Computed values

We ran DFT-r2SCAN on an In atom (bonded to 6 O; 3.68 Å from the defect) at interstitial H (charge +1; as a hydroxyl; nearest metals Zn at 2.4 Å, In at 2.6 Å, Ga at 2.6 Å, In at 2.8 Å and In at 3.1 Å) in amorphous In-Ga-Zn oxide (In:Ga:Zn = 5:1:3) (remark: such values missed their lab check, which had only other elements; a learned potential made the glass; the sign means little, as η is near 1) and found that its ¹¹⁵In nuclear quadrupole coupling constant (C_Q) is 118 MHz and its quadrupolar asymmetry is 0.93. We ran HSE06 on r2SCAN geometries on an In atom (bonded to 5 O; 3.92 Å from the defect) at interstitial H (charge -1; as H on metal; nearest metals Zn at 1.6 Å, Zn at 1.8 Å, Ga at 2.6 Å, Zn at 2.7 Å and In at 3.2 Å) in InGaZnO4 with an amorphous structure (remark: such values missed their lab check, which had only other elements; a learned potential made the glass; usually not the lowest form at this charge; the sign means little, as η is near 1) and found that its ¹¹⁵In nuclear quadrupole coupling constant (C_Q) is 165 MHz. We ran LAK on r2SCAN geometries on an In atom (bonded to 6 O at 2.07 to 2.49 Å) in a-In–Ga–Zn–O with cation ratio In:Ga:Zn = 2:1:2 (pristine, quenched model 3) (remark: such values missed their lab check, which had only other elements; a learned potential made the glass) and found that its ¹¹⁵In nuclear quadrupole coupling constant (C_Q) is -258 MHz. When an In atom (bonded to 6 O; 3.76 Å from the defect) at interstitial H (charge -1; as H on metal; nearest metals In at 1.7 Å, Zn at 2.3 Å, Ga at 3.0 Å, In at 3.4 Å and In at 3.4 Å) in a-In–Ga–Zn–O with cation ratio In:Ga:Zn = 2:1:1 is calculated with LAK on r2SCAN geometries (remark: such values missed their lab check, which had only other elements; a learned potential made the glass; usually not the lowest form at this charge), the ¹¹⁵In nuclear quadrupole coupling constant (C_Q) is -268 MHz. We ran HSE06 on r2SCAN geometries on an In atom (bonded to 5 O at 2.04 to 2.17 Å) in a-In–Ga–Zn–O with cation ratio In:Ga:Zn = 4:2:3 (pristine, quenched model 6) (remark: such values missed their lab check, which had only other elements; a learned potential made the glass) and found that its ¹¹⁵In nuclear quadrupole coupling constant (C_Q) is -129 MHz. We ran HSE06 on r2SCAN geometries on an In atom (bonded to 5 O; to 6 O without the defect; 2.50 Å from the defect) at an O vacancy holding two H (charge +2; as one H on metal and a hydroxyl; the missing O was bonded to 2 In, 1 Ga and 1 Zn; nearest metals Zn at 2.0 Å, Ga at 2.1 Å, In at 2.5 Å, In at 2.9 Å and Ga at 3.2 Å) in a-In–Ga–Zn–O with cation ratio In:Ga:Zn = 1:2:1 (remark: such values missed their lab check, which had only other elements; a learned potential made the glass) and found that its ¹¹⁵In nuclear quadrupole coupling constant (C_Q) is -451 MHz. We ran HSE06 on r2SCAN geometries on an In atom (bonded to 5 O at 2.04 to 2.25 Å) in amorphous In2O3 (defect-free, quenched sample 2) (remark: such values missed their lab check, which had only other elements; a learned potential made the glass) and found that its ¹¹⁵In nuclear quadrupole coupling constant (C_Q) is -296 MHz. We ran DFT-r2SCAN on an In atom (bonded to 5 O; 2.68 Å from the defect) at interstitial H (charge +1; as a hydroxyl; nearest metals In at 2.5 Å, In at 2.7 Å, In at 2.7 Å, Ga at 2.8 Å and Ga at 2.9 Å) in a-In-Ga-O (cation ratio In:Ga = 3:1) (remark: such values missed their lab check, which had only other elements; a learned potential made the glass; includes a lasting rearrangement of the glass) and found that its ¹¹⁵In nuclear quadrupole coupling constant (C_Q) is 245 MHz and its quadrupolar asymmetry is 0.47. When an In atom (bonded to 5 O; 3.76 Å from the defect) at an O vacancy (charge 0; the missing O was bonded to 1 In and 2 Ga; nearest metals Ga at 1.4 Å, Ga at 1.6 Å, In at 2.6 Å, In at 3.8 Å and In at 3.9 Å) in a-In-Ga-O (cation ratio In:Ga = 1:1) is calculated with LAK on r2SCAN geometries (remark: such values missed their lab check, which had only other elements; a learned potential made the glass; the sign means little, as η is near 1), the ¹¹⁵In nuclear quadrupole coupling constant (C_Q) is 166 MHz. When an In atom (bonded to 6 O; 3.30 Å from the defect) at interstitial H (charge +1; as a hydroxyl; nearest metals In at 2.5 Å, Zn at 2.6 Å, In at 2.8 Å, In at 2.8 Å and Zn at 2.8 Å) in a-In–Ga–Zn–O with cation ratio In:Ga:Zn = 3:1:1 is calculated with HSE06 on r2SCAN geometries (remark: such values missed their lab check, which had only other elements; a learned potential made the glass; includes a lasting rearrangement of the glass), the ¹¹⁵In nuclear quadrupole coupling constant (C_Q) is 200 MHz. We ran LAK on r2SCAN geometries on an In atom (bonded to 5 O at 2.05 to 2.19 Å) in a-In–Ga–Zn–O with cation ratio In:Ga:Zn = 4:1:1 (pristine, quenched model 3) (remark: such values missed their lab check, which had only other elements; a learned potential made the glass) and found that its ¹¹⁵In nuclear quadrupole coupling constant (C_Q) is -183 MHz. We ran LAK on r2SCAN geometries on an In atom (bonded to 6 O at 2.08 to 2.33 Å) in a-In-Zn-O (cation ratio In:Zn = 1:3) (pristine, quenched model 3) (remark: such values missed their lab check, which had only other elements; a learned potential made the glass) and found that its ¹¹⁵In nuclear quadrupole coupling constant (C_Q) is 178 MHz.